* amorphous In-Zn-O with In:Zn = 1:1, O atom (neighbours Zn at 1.97 Å (which has 3 O), Zn at 1.99 Å (4 O), Zn at 2.00 Å (4 O), In at 2.34 Å (5 O); 2.97 Å from the defect) at an O vacancy (charge +1; the missing O was bonded to 1 In and 2 Zn; nearest metals Zn at 1.7 Å, Zn at 1.9 Å, In at 2.1 Å, Zn at 3.4 Å and Zn at 3.5 Å): HSE06 on r2SCAN geometries (remark: a learned potential made the glass; this form is never the stable one in HSE06) s-like net spin within the atom's PAW radius 0.002 electrons, np↑ − np↓ within the atomic PAW sphere 0.039 electrons
* gaseous NiCl2(OH2), name: aquadichloronickel: binary-encounter-Bethe (BEB) theory on Hartree-Fock orbitals with an ωB97M-V threshold (remark: not checked against measurements; Hartree-Fock's electronic state may differ from DFT's) electron-impact ionisation rate coefficient for Maxwellian electrons at kT = 2 eV 2.2e-16 m³/s, electron-impact ionisation rate coefficient for Maxwellian electrons at kT = 3 eV 2e-15 m³/s, electron-impact ionisation rate coefficient for Maxwellian electrons at kT = 5 eV 1.4e-14 m³/s, electron-impact ionisation rate coefficient for Maxwellian electrons at kT = 10 eV 7.6e-14 m³/s
* (100) slab in vacuum with 8 cation layers cleaved from bulk rock-salt MgO (space group Fm-3m), peroxo groups on both faces, from 1 extra O on each per 35 Å², 2×2 cell: r2SCAN+rVV10 (remark: not checked against measurements) effective coordination number (ECoN) of cation layer 1, counted from the surface (average of the two surfaces) 5.4, effective coordination number (ECoN) of cation layer 2, counted from the surface (average of the two surfaces) 6.0, effective coordination number (ECoN) of cation layer 3, counted from the surface (average of the two surfaces) 6.0, effective coordination number (ECoN) of cation layer 4, counted from the surface (average of the two surfaces) 6.0
* isolated neutral B–O atom pair, lowest-lying state found, rV(r)/(Z_1Z_2) in atomic units: scalar-relativistic r2SCAN (remark: not checked against measurements) screening function φ(0.05 Å) 0.726, screening function φ(0.07 Å) 0.653, screening function φ(0.1 Å) 0.563, screening function φ(0.125 Å) 0.499, screening function φ(0.15 Å) 0.441, screening function φ(0.2 Å) 0.345
* gas-phase reaction AlH2(tBu) → AlH + isobutane: PBE0-D3(BJ) (remark: not checked against measurements) ΔH‡_298K for a single step 212.4 kJ mol⁻¹, one-step activation entropy at 298 K and 1 bar -14 J/(mol K)
* amorphous HfO2, one H2 molecule, at one cell's bottleneck, centred 1.46 Å from the nearest atom of the undisturbed glass, closest contact H to O 1.70 Å: PBE0-D3(BJ) on r2SCAN+rVV10 geometries (remark: not checked against measurements; a learned potential made the glass; bonds of the glass change; for the intact gas, which may also react with the glass; the gas reacts beyond the saddle; a lower path may be missing) permeation barrier (highest point on the lowest-barrier path through the glass, relative to the free gas) 2.34 eV, bottleneck energy of the easiest diffusion path through the glass, relative to the most stable site 1.98 eV
* an N dangling bond (backed by two Si) with added H near the interface of SiO2 on Si3N4 (model 2), 0.9 Å into the amorphous Si3N4 from interface 2: HISS (remark: one site in one model; shallow levels aren't counted; a lower structure may be missing) lowest-formation-energy charge state across the whole amorphous Si3N4 band gap 0.00 e
* amorphous hydrogenated silicon carbonitride (a-SiCN:H) containing 39 at.% hydrogen (Si36N22C28H54 model), reaction Si-H + HF → Si-F + H2 of one molecule with one Si-H bond, at one 1.5 Å bond picked for a low product, with the attacked Si bonded to 1 H, 2 N and 1 C, and the leaving H to 1 Si: rev-vdW-DF2 on r2SCAN+rVV10 geometries (remark: barely checked against measurements; the glass is a bond-switching model; probably about 0.2 eV too low, to judge by coupled cluster on molecules) saddle-point energy (isolated molecule + pristine glass taken as zero) 1.00 eV, E_act with respect to the molecule's most favorable state next to the bond 1.38 eV
* the gas-phase dissociative ionization e⁻ + BCl2(dmae) → BCl2 + dmae⁺ (rearranged) + 2 e⁻, dmae: 2-dimethylaminoethoxo: B2GP-PLYP-D3(BJ)//ωB97X-D3(BJ) (remark: not checked against measurements) thermochemical threshold at 0 K 11.13 eV
* Os on Mo's site in free-standing monolayer 2H-MoS2: rev-vdW-DF2 favored charge state with the Fermi energy at the gap centre 0.00 e
* short-circuited metal-ferroelectric-metal capacitor of P4mm BaTiO3(001) with NiO2-terminated LaNiO3(001) as the metal, 17 cation planes thick, ending in BaO, cubic perovskite LaNiO3 strained to fit the film, abrupt single-domain model, planes counted from the interface that the polarization points away from: r2SCAN+rVV10 (remark: not checked against measurements) mean QTAIM charge of the cations in cation plane 13 1.56 e, mean QTAIM charge of the cations in cation plane 14 2.30 e, mean QTAIM charge of the cations in cation plane 15 1.56 e, mean QTAIM charge of the cations in cation plane 16 2.30 e, mean QTAIM charge of the cations in cation plane 17 1.56 e
* isolated neutral N–Si atom pair, energies in the center-of-mass system, collision at zero impact parameter, lowest state found: scalar-relativistic CCSD(T) (remark: not checked against measurements) closest-approach distance at 1 eV 1.228 angstrom, closest-approach distance at 3 eV 1.187 angstrom, closest-approach distance at 10 eV 1.090 angstrom, closest-approach distance at 30 eV 0.941 angstrom, closest-approach distance at 100 eV 0.700 angstrom, closest-approach distance at 300 eV 0.4827 angstrom